aqueous cleavage of the Si-O bond of Si(OH)3-OB(OH)3⁻ (a cluster model of borosilicate glass) by water, 3 further explicit waters, in pure water, associative path
functional: PBE0-D3(BJ)/SMD//B3LYP-D4
remark: this method missed its lab check
Gibbs energy of the reactant complex relative to the separated reactants (25 °C): -7.8 kJ/mol
Gibbs energy of the first intermediate relative to the separated reactants (adduct, 25 °C): 69.3 kJ/mol
Gibbs energy of the second transition state relative to the separated reactants (2 H transfers, 25 °C): 94.4 kJ/mol
Gibbs energy of the second intermediate relative to the separated reactants (adduct, 25 °C): 48.9 kJ/mol
Gibbs energy of the third transition state relative to the separated reactants (Si-O breaks, 25 °C): 52.1 kJ/mol
Gibbs energy of the product complex relative to the separated reactants (25 °C): -1.4 kJ/mol

Si–N bond cleavage by aqueous NH2O⁻ in the silicon nitride cluster model Si(OH)3-N(SiH3)2, 3 further explicit waters, etchant at 1 mol/L, associative path
functional: PBE0-D3(BJ)/SMD//B3LYP-D4
remark: this method missed its lab check
Gibbs energy of the reactant complex relative to the separated reactants (25 °C): -32.2 kJ/mol
Gibbs energy of the first transition state relative to the separated reactants (Si-O forms, 25 °C): 20.4 kJ/mol
Gibbs energy of the intermediate relative to the separated reactants (adduct, 25 °C): -1.9 kJ/mol
Gibbs energy of the second transition state relative to the separated reactants (Si-N breaks, 25 °C): 46.7 kJ/mol
Gibbs energy of the product complex relative to the separated reactants (25 °C): -35.4 kJ/mol

the aqueous cleavage of the Si-O bond of Si(OSiH3)2(OH)-OSiH3 (a cluster model of SiO2) by OH⁻, 3 further explicit waters, etchant at 1 mol/L, associative path
functional: LC-ωPBE-D3(BJ)/SMD//B3LYP-D4
remark: this method missed its lab check
Gibbs energy of the reactant complex relative to the separated reactants (25 °C): -19.7 kJ/mol
Gibbs energy of the first transition state relative to the separated reactants (Si-O forms and 2 H transfers, 25 °C): 54.1 kJ/mol
Gibbs energy of the intermediate relative to the separated reactants (adduct, 25 °C): 4.1 kJ/mol
Gibbs energy of the second transition state relative to the separated reactants (Si-O breaks, 25 °C): 35.1 kJ/mol
Gibbs energy of the product complex relative to the separated reactants (25 °C): -5.8 kJ/mol

aqueous cleavage of the Si-O bond of Si(CH3)3-OSiH3 (a cluster model of a low-k organosilicate) by H2O2 (keeping its O-O bond), 3 further explicit waters, etchant at 1 mol/L, associative path
functional: LC-ωPBE-D3(BJ)/SMD//B3LYP-D4
remark: this method missed its lab check
Gibbs energy of the reactant complex relative to the separated reactants (25 °C): 29.6 kJ/mol
Gibbs energy of the intermediate relative to the separated reactants (adduct, 25 °C): 140.3 kJ/mol
Gibbs energy of the product complex relative to the separated reactants (25 °C): 47.0 kJ/mol

HF attack on Si(OH)F2-CH2SiH3 (a cluster representing SiC or SiCO) in water leading to Si–C cleavage, 3 further explicit waters, etchant at 1 mol/L, associative path
functional: DLPNO-CCSD(T)/CBS//B3LYP-D4 plus ωB97M-V/SMD solvation
remark: this method missed its lab check
Gibbs energy of the reactant complex relative to the separated reactants (25 °C): 25.0 kJ/mol
Gibbs energy of the first transition state relative to the separated reactants (Si-F forms and 2 H transfers, 25 °C): 56.0 kJ/mol
Gibbs energy of the intermediate relative to the separated reactants (adduct, 25 °C): 26.8 kJ/mol
Gibbs energy of the second transition state relative to the separated reactants (Si-C breaks and H transfer, 25 °C): 156.4 kJ/mol
Gibbs energy of the product complex relative to the separated reactants (25 °C): -49.5 kJ/mol

cleavage of the Si–O bond by aqueous OH⁻ in the SiF3-OSi(OH)F2 cluster model of SiO2, 3 further explicit waters, etchant at 1 mol/L, associative path
functional: ωB97M-V/SMD//B3LYP-D4
remark: this method missed its lab check
Gibbs energy of the reactant complex relative to the separated reactants (25 °C): -47.2 kJ/mol
Gibbs energy of the first intermediate relative to the separated reactants (adduct, 25 °C): -57.2 kJ/mol
Gibbs energy of the second transition state relative to the separated reactants (3 H transfers, 25 °C): -53.8 kJ/mol
Gibbs energy of the second intermediate relative to the separated reactants (adduct, 25 °C): -103.2 kJ/mol
Gibbs energy of the third transition state relative to the separated reactants (Si-O forms, 25 °C): -73.5 kJ/mol
Gibbs energy of the third intermediate relative to the separated reactants (adduct, 25 °C): -79.3 kJ/mol

the aqueous oxidation of the Si-C bond of Si(OH)3-CH3 (a cluster model of a low-k organosilicate) by HO2⁻, 3 further explicit waters, etchant at 1 mol/L, multistep oxidation
functional: r2SCAN-D4/SMD//B3LYP-D4
remark: this method missed its lab check
Gibbs energy of the reactant complex relative to the separated reactants (25 °C): -14.4 kJ/mol
Gibbs energy of the first transition state relative to the separated reactants (Si-O forms, 25 °C): 30.2 kJ/mol
Gibbs energy of the intermediate relative to the separated reactants (adduct, 25 °C): 25.7 kJ/mol
Gibbs energy of the second transition state relative to the separated reactants (C-O forms, Si-C breaks, O-O breaks and H transfer, 25 °C): 60.5 kJ/mol
Gibbs energy of the product complex relative to the separated reactants (25 °C): -333.3 kJ/mol

aqueous cleavage of the B-O bond of B(OH)2-OSi(OH)3 (a cluster model of borosilicate glass) by NH2OH (by its O), 3 further explicit waters, etchant at 1 mol/L, associative path
functional: r2SCAN-D4/SMD//B3LYP-D4
remark: this method missed its lab check
Gibbs energy of the reactant complex relative to the separated reactants (25 °C): 7.2 kJ/mol
Gibbs energy of the first transition state relative to the separated reactants (B-O forms, 25 °C): 28.8 kJ/mol
Gibbs energy of the first intermediate relative to the separated reactants (adduct, 25 °C): -4.5 kJ/mol
Gibbs energy of the second transition state relative to the separated reactants (H transfer, 25 °C): 35.8 kJ/mol
Gibbs energy of the second intermediate relative to the separated reactants (adduct, 25 °C): 37.9 kJ/mol
Gibbs energy of the third transition state relative to the separated reactants (B-O breaks, 25 °C): 42.2 kJ/mol

the aqueous cleavage of the Si-N bond of SiF3-N(SiH3)2 (a cluster model of silicon nitride) by OH⁻, 3 further explicit waters, etchant at 1 mol/L, associative path
functional: LC-ωPBE-D3(BJ)/SMD//B3LYP-D4
remark: this method missed its lab check
Gibbs energy of the reactant complex relative to the separated reactants (25 °C): 35.9 kJ/mol
Gibbs energy of the first intermediate relative to the separated reactants (adduct, 25 °C): -76.2 kJ/mol
Gibbs energy of the second transition state relative to the separated reactants (Si-O forms, 25 °C): -31.7 kJ/mol
Gibbs energy of the second intermediate relative to the separated reactants (adduct, 25 °C): -36.7 kJ/mol
Gibbs energy of the third transition state relative to the separated reactants (Si-N breaks and 2 H transfers, 25 °C): 3.0 kJ/mol
Gibbs energy of the product complex relative to the separated reactants (25 °C): -93.2 kJ/mol

EDA-assisted Si–Si hydrolysis step in aqueous silicon etching (cluster model Si(OH)3-SiH3), 3 further explicit waters, etchant at 1 mol/L, associative path
functional: r2SCAN-D4/SMD//B3LYP-D4
remark: this method missed its lab check
Gibbs energy of the reactant complex relative to the separated reactants (25 °C): -12.4 kJ/mol
Gibbs energy of the first transition state relative to the separated reactants (Si-O forms and 2 H transfers, 25 °C): 38.0 kJ/mol
Gibbs energy of the first intermediate relative to the separated reactants (adduct, 25 °C): 29.1 kJ/mol
Gibbs energy of the second transition state relative to the separated reactants (Si-Si breaks, 25 °C): 36.3 kJ/mol
Gibbs energy of the second intermediate relative to the separated reactants (with the bond broken and a new group on the center, 25 °C): -10.0 kJ/mol
Gibbs energy of the third intermediate relative to the separated reactants (with the bond broken and a new group on the center, 25 °C): -6.5 kJ/mol

cleavage of the Zr–O bond of the zirconium silicate cluster model Zr(OH)3-OSi(OH)3 by HF2⁻ in water, 3 further explicit waters, etchant at 1 mol/L, a path on which the metal first binds the new group
functional: ωB97M-V/C-PCM//B3LYP-D4
remark: this method missed its lab check; includes the metal's uptake of water; the metal may hold too few waters; forms with a further bridge, which can be much lower, were left out
Gibbs energy of the reactant complex relative to the separated reactants (25 °C): -65.1 kJ/mol
Gibbs energy of the first transition state relative to the separated reactants (Zr-F forms, 25 °C): -35.4 kJ/mol
Gibbs energy of the first intermediate relative to the separated reactants (with the bond whole and a new group other than water on the metal, 25 °C): -112.4 kJ/mol
Gibbs energy of the second transition state relative to the separated reactants (Zr-F forms, 25 °C): -56.6 kJ/mol
Gibbs energy of the second intermediate relative to the separated reactants (with the bond whole and a new group other than water on the metal, 25 °C): -140.4 kJ/mol
Gibbs energy of the third transition state relative to the separated reactants (2 H transfers, 25 °C): -98.4 kJ/mol

the aqueous cleavage of the B-O bond of B(OH)2-OSi(OH)3 (a cluster model of borosilicate glass) by F⁻, 3 further explicit waters, etchant at 1 mol/L, associative path
functional: r2SCAN-D4/SMD//B3LYP-D4
remark: this method missed its lab check
Gibbs energy of the reactant complex relative to the separated reactants (25 °C): -2.2 kJ/mol
Gibbs energy of the first transition state relative to the separated reactants (B-F forms, 25 °C): 21.9 kJ/mol
Gibbs energy of the intermediate relative to the separated reactants (adduct, 25 °C): -4.6 kJ/mol
Gibbs energy of the second transition state relative to the separated reactants (B-O breaks, 25 °C): 53.9 kJ/mol
Gibbs energy of the product complex relative to the separated reactants (25 °C): 2.6 kJ/mol

aqueous Si-Si cleavage reaction between NH3 and the Si(SiH3)F2-SiH3 cluster model of silicon, 3 further explicit waters, etchant at 1 mol/L, associative path
functional: PBE0-D3(BJ)/SMD//B3LYP-D4
remark: this method missed its lab check
Gibbs energy of the reactant complex relative to the separated reactants (25 °C): 29.1 kJ/mol
Gibbs energy of the first transition state relative to the separated reactants (Si-N forms and Si-O forms, 25 °C): 69.3 kJ/mol
Gibbs energy of the first intermediate relative to the separated reactants (adduct, 25 °C): 40.5 kJ/mol
Gibbs energy of the second transition state relative to the separated reactants (Si-Si breaks, 25 °C): 92.5 kJ/mol
Gibbs energy of the second intermediate relative to the separated reactants (with the bond broken and a new group on the center, 25 °C): 84.7 kJ/mol
Gibbs energy of the product complex relative to the separated reactants (25 °C): -83.8 kJ/mol

Si–O bond cleavage by HF in the low-k organosilicate cluster model Si(CH3)3-OSiH3 in aqueous solution, 3 further explicit waters, etchant at 1 mol/L, associative path
functional: ωB97M-V/SMD//B3LYP-D4
remark: this method missed its lab check
Gibbs energy of the reactant complex relative to the separated reactants (25 °C): 30.0 kJ/mol
Gibbs energy of the intermediate relative to the separated reactants (adduct, 25 °C): 106.4 kJ/mol
Gibbs energy of the product complex relative to the separated reactants (25 °C): 17.8 kJ/mol

aqueous hydrolysis of the Si-N bond of Si(NHSiH3)3-NH2 (Si3N4 cluster model) assisted by F⁻, 3 further explicit waters, etchant at 1 mol/L, associative path
functional: ωB97M-V/C-PCM//B3LYP-D4
remark: this method missed its lab check
Gibbs energy of the reactant complex relative to the separated reactants (25 °C): 32.4 kJ/mol
Gibbs energy of the first transition state relative to the separated reactants (Si-O forms, 25 °C): 109.1 kJ/mol
Gibbs energy of the intermediate relative to the separated reactants (adduct, 25 °C): 14.3 kJ/mol
Gibbs energy of the product complex relative to the separated reactants (25 °C): -23.7 kJ/mol

the aqueous oxidation of the Ge-Si bond of Ge(SiH3)3-SiH3 (a cluster model of SiGe) by H2O2, 3 further explicit waters, etchant at 1 mol/L, one-step oxidation
functional: ωB97M-V/C-PCM//B3LYP-D4
remark: this method missed its lab check
Gibbs energy of the reactant complex relative to the separated reactants (25 °C): 34.1 kJ/mol
Gibbs energy of the transition state relative to the separated reactants (Ge-O forms, Si-O forms, Ge-Si breaks, O-O breaks and 3 H transfers, 25 °C): 136.7 kJ/mol
Gibbs energy of the product complex relative to the separated reactants (25 °C): -375.8 kJ/mol